## Ti-doped polar orthorhombic ZrO2 (Pca2₁) with Ti on 6.25% of cation sites, (111) film with ε_xx = ε_yy = -3% in the film plane, one Zr30Ti2O64 SQS supercell, all polar units switched together via the tetragonal phase
DFT (PBEsol) results
remark: not checked against measurements
switching barrier: 21.6 meV per formula unit
energy of the reversed state relative to the start, with the dopants left in place: -4.2 meV per formula unit
spontaneous polarization (half the charge switched along c): 59.6 μC/cm²

## wz-GaN:Mg,Ti with 12.5% Mg and 12.5% Ti as percentages of all cation sites, zero stress, one Ga36Mg6Ti6N48 SQS supercell, best unconstrained minimum-energy path found for switching 48 f.u.
DFT (LDA) results
remark: not checked against measurements
switching barrier: 85.8 meV per formula unit

## Gd- and Nb-codoped o-ZrO2 (Pca2₁), Gd at 3.12% and Nb at 3.12% of the cation sublattice, zero stress, one Zr30GdNbO64 SQS supercell, best unconstrained minimum-energy path found for switching 32 f.u.
r2SCAN+rVV10 results
remark: not checked against measurements
switching barrier: 31.7 meV per formula unit

## polar orthorhombic (Pca2_1) Hf0.5Zr0.5O2, Gd on 6.25% of cation sites, Ga on 6.25% of cation sites, compensating O vacancies on 3.12% of O sites, unstressed, one Hf14Zr14Gd2Ga2O62 SQS, uniform polarization inversion, SA-type oxygen displacement across the cation planes, Pbcm structure on the path
DFT (LDA) results
remark: not checked against measurements; includes an atom's hop to another site
switching barrier: 145.9 meV per formula unit
energy of the reversed state relative to the start, with the dopants left in place: 5.2 meV per formula unit
spontaneous polarization (half the charge switched along c): 71.9 μC/cm²

## wz-AlN:Zn,Hf with 25% Zn and 25% Hf as percentages of all cation sites, zero stress, one Al24Zn12Hf12N48 SQS supercell, best unconstrained minimum-energy path found for switching 48 f.u.
HSE06 on r2SCAN+rVV10 geometries results
remark: not checked against measurements
switching barrier: 59.3 meV per formula unit

## wurtzite-structure AlN with 12.5% cation-site occupancy by zirconium and 4.17% charge-compensating metal-site vacancies, zero stress, single Al40Zr6N48 SQS, homogeneous polarization switching via the nonpolar h-BN-like phase
r2SCAN+rVV10 results
remark: not checked against measurements
switching barrier: 149.3 meV per formula unit
energy of the reversed state relative to the start, with the dopants left in place: 5.6 meV per formula unit
spontaneous polarization (half the charge switched along c): 117.4 μC/cm²

## polar orthorhombic (Pca21) Hf0.5Zr0.5O2 with Al on 6.25% of the cation sites and compensating vacancies on 1.56% of the O sites, (111) film at -1% biaxial strain, one quasi-random Hf15Zr15Al2O63 cell, lowest unconstrained path found for polarization reversal in 32 formula units
HSE06 on r2SCAN+rVV10 geometries results
remark: not checked against measurements
switching barrier: 15.6 meV per formula unit

## polar orthorhombic (Pca2_1) ZrO2, Gd on 3.12% of cation sites, Ga on 3.12% of cation sites, compensating O vacancies on 1.56% of O sites, zero external stress, single Zr30GdGaO63 SQS cell, concerted ferroelectric switching via tetragonal geometry
r2SCAN+rVV10 results
remark: not checked against measurements
switching barrier: 21.7 meV per formula unit
energy of the reversed state relative to the start, with the dopants left in place: 18.4 meV per formula unit
spontaneous polarization (half the charge switched along c): 41.8 μC/cm²

## Pca2₁ ZrO2 with 6.25% Al on cation sites, compensated by vacancies on 1.56% of O sites, (001) film, 0% biaxial strain, Zr30Al2O63 SQS cell, homogeneous polarization switching with polar and spacer layers interchanged
DFT (PBEsol) results
remark: not checked against measurements
switching barrier: 24.1 meV per formula unit
energy of the reversed state relative to the start, with the dopants left in place: 20.1 meV per formula unit
spontaneous polarization (half the charge switched along c): 41.2 μC/cm²

## wz-ZnO with a cation-site Cd concentration of 33.3%, zero stress, one Zn32Cd16O48 SQS supercell, best unconstrained minimum-energy path found for switching 48 f.u.
r2SCAN+rVV10 results
remark: not checked against measurements
switching barrier: 55.8 meV per formula unit

## wz-AlN with a cation-site B concentration of 16.7%, biaxially strained (-3%) (0001) film, single Al40B8N48 SQS, coherent polarization reversal through the layered hexagonal phase
DFT (LDA) results
remark: not checked against measurements
switching barrier: 494.6 meV per formula unit
energy of the reversed state relative to the start, with the dopants left in place: 0.9 meV per formula unit

## wz-ZnO with a cation-site Ca concentration of 8.33%, zero stress, single Zn44Ca4O48 SQS, homogeneous polarization switching via the nonpolar h-BN-like phase
DFT (PBEsol) results
remark: not checked against measurements
switching barrier: 104.4 meV per formula unit
energy of the reversed state relative to the start, with the dopants left in place: 0.0 meV per formula unit
spontaneous polarization (half the charge switched along c): 81.4 μC/cm²